Calculated properties

Crystal; Space group; System; Theory; Remark; Result
pristine (111) facet of Ir; -; ordered monolayer of the carboxylic acid C13H23F3O2 (R-COOH → RCOO* + ½ H2, R = 12,12,12-trifluorododecyl), 3.93 molecules per nm², 1 per cell; optB88-vdW on rev-vdW-DF2 geometries; "not checked against measurements; a thicker slab probably binds a little more strongly"; reaction energy per molecule (from the uncoated surface and the gas, negative if favourable) -2.23 eV
HNMe2 adsorbed on GaN(10-10), with one NH2 on each top Ga and one H on each top N; -; coverage 1.01 per nm², intact; RPBE-D3//r2SCAN+rVV10; not checked against measurements; adsorption energy (negative if bound) -0.54 eV
TiC; Fm-3m, no. 225; P bound to the C vacancy; r2SCAN+rVV10 on rescaled r2SCAN geometries; "not checked against measurements; the lowest interstitial has a host atom off its site, which may take a high barrier to reach; in the undisturbed crystal it would dissolve less, bind to vacancies more strongly and perhaps move faster"; "log10 of the vacancies per host atom needed to trap half of the P (100 °C) -54.3; log10 of the vacancies per host atom needed to trap half of the P (400 °C) -29.6; log10 of the vacancies per host atom needed to trap half of the P (800 °C) -18.1"
the reaction Cu(hfac)2* → Cu(CF3C(O)CC(CF3)O)(hfac)* + H* on Al-terminated θ-CuAl2(001) precovered with 10.9 H per nm²; -; 1.83 nm² cell, hfac: hexafluoroacetylacetonate; rev-vdW-DF2; "this method missed its lab check on clean surfaces' barriers; the surface itself rearranges; the layer rearranges into a higher form than its reference, and a lower one may exist; it may split as it lands; the barrier may be too high, as the path starts above the reactants' lowest state; a lower path, on which other bonds change too, may exist; further bonds break past the saddle"; activation barrier from the adsorbed reactant 3.61 eV
In-Ga-O in the amorphous phase (In:Ga at. ratio 1:1); -; "O atom (bonded to 2 In and 1 Ga; 2.99 Å from the defect) at interstitial H (charge -1; as H on metal; nearest metals Ga at 1.5 Å, Ga at 1.7 Å, Ga at 2.9 Å, In at 3.0 Å and In at 3.3 Å)"; DFT (r2SCAN); "such values missed their lab check; a learned potential made the glass; usually not the lowest form at this charge"; "quadrupole coupling C_Q of ¹⁷O 4.81 MHz; field-gradient asymmetry η 0.41"
bare Ag(111); -; ordered monolayer of the amine C18H39N (R-NH2 → RNH2*, R = octadecyl); BEEF-vdW on rev-vdW-DF2 geometries; "this kind of calculation missed its lab check; at one density or more, not every molecule is bonded to the surface"; packing density with the lowest energy per molecule (out of 3.97, 4.63 and 5.56) 5.56 molecules/nm²
amorphous Ga2O3; -; "Ga atom (bonded to 5 O; 3.51 Å from the defect) at interstitial H (charge +1; as a hydroxyl; nearest metals Ga at 2.4 Å, Ga at 2.5 Å, Ga at 2.7 Å, Ga at 3.0 Å and Ga at 3.5 Å)"; HSE06 on r2SCAN geometries; "such values missed their lab check; a learned potential made the glass; includes a lasting rearrangement of the glass"; quadrupole coupling C_Q of ⁷¹Ga 22.2 MHz
amorphous SiO2 surface at a coverage of 4.1 OH per nm²; -; "C atom (in a molecule with no bond to the surface; bonded to 3 H and C; 0.7 Å below the adsorbate-free surface's top heavy atom; one of 2 alike) of intact adsorbed (3-aminopropyl)triethoxysilane, coverage 0.69 per nm²"; PBEsol ΔSCF on r2SCAN+rVV10 geometries; "not checked against measurements; one small patch, and a learned potential made the glass; the surface is metastable, as it has a lower form"; core-level C 1s binding-energy shift (relative to C bonded to 3 H and C in gaseous APTES) -0.21 eV
Hf on Si's site near the interface of SiO2 on Si0.75Ge0.25(001) strained to Si; -; 1.4 Å into the amorphous SiO2 from interface 1, at a site bonded to 4 O; TASK; "one site in one model; shallow levels aren't counted"; stable charge across the gap of Si0.75Ge0.25 0.00 e
CF2 on clean Cu(110); -; coverage 0.93 per nm², intact; r2SCAN+rVV10; -; "deformation energy of the surface 0.07 eV; deformation energy of the adsorbate 0.06 eV; interaction energy of the deformed adsorbate and surface -2.16 eV; nonlocal dispersion term of the adsorption energy -0.18 eV; zero-point energy change on adsorption 0.05 eV; highest harmonic wavenumber of the adsorbate 1082 cm-1"
a-InGaZnO (In:Ga:Zn = 2:3:1); -; "Ga atom (bonded to 6 O; to 5 O without the defect; 2.48 Å from the defect) at an O vacancy holding two H (charge +2; as one H on metal and a hydroxyl; the missing O was bonded to 2 In and 2 Ga; nearest metals Ga at 1.9 Å, Ga at 2.4 Å, In at 2.5 Å, In at 3.0 Å and In at 3.4 Å)"; DFT (r2SCAN); "not checked against measurements; a learned potential made the glass; without the cell's charged background, about 0.2 eV higher per unit of positive charge; with the core hole its sign may differ"; "initial-state Ga 1s binding-energy shift (relative to its element's mean in the defect-free film) 0.27 eV; initial-state Ga 1s binding-energy shift (relative to the same atom without the defect) 0.51 eV"
monoclinic ZrO2; P21/c; N on O's site next to N on O's site, charge +1, spin 1/2, on the O site with 3 Zr at a mean 2.09 Å and the O site with 3 Zr at a mean 2.09 Å, about C1 symmetry, nucleus: Zr with 6 O at 2.04 to 2.30 Å and 1 N at 2.22 Å, 3.07 Å from the atom with the most spin; PBEsol on HSE06 geometries; -; "quadrupole coupling eQVzz/h of ⁹¹Zr -25.2 MHz; net spin on the atom (in its Voronoi cell) 0.047 electrons"
fluorinated monoclinic HfO2(-111), with 18.3 F per nm², then modified (O replaced by 2 F: 2.3 per nm²); -; recoil ejection of HfF2 from the surface, kick along the outward normal to the group HfF2 as a whole, which has 5 Hf-F bonds to the surface and whose Hf lies 1.52 Å below the highest atom, 1.31 nm² cell at 0 K; PBEsol on r2SCAN geometries; not checked against measurements; frozen-atom removal energy (to take neutral HfF2 far away with every atom frozen) 14.78 eV
B-Nb2O5; C2/c, no. 15; zirconium incorporated on the niobium sublattice (Zr(Nb)); r2SCAN with HSE06 band edges; "less sure for a partly filled d or f shell; the host's gap is unsure; this method missed its lab check"; "transition level above valence band (+1/-1) 1.10 eV; transition level below conduction band (+1/-1) 2.96 eV"
fluorinated m-HfO2(-111) with 18.3 F/nm²; -; "reaction Hf(CH3COO)* + F* + CH3COOH(g) → Hf(CH3COO)2* + HF(g) at a top Hf atom (originally bonded to 6 F; already out on the surface, 6.3 Å from its lattice site), in a rebuilt form of the surface, 1.31 nm² cell"; HSE06-D3(BJ)//r2SCAN+rVV10; "not checked against measurements; the surface has many rebuilt forms, and lower ones may exist; the surface is metastable, as it has a lower form"; reaction energy of the ligand's uptake -0.34 eV
Si(CH2Cl)(CH3)2-OSiH3 (cluster model of a silylated oxide or low-k film) undergoing Si-O bond cleavage by H3PO4 in water; -; 3 further explicit waters, etchant at 1 mol/L, direct path with no adduct; PBE0-D3(BJ)/SMD//B3LYP-D4; this method missed its lab check; "Gibbs energy barrier at 25 °C (largest rise from the reactants or any minimum reached first) 103.1 kJ/mol; log10 of the Eyring rate per bond in s⁻¹ (25 °C, 1 mol/L of etchant) -5.3"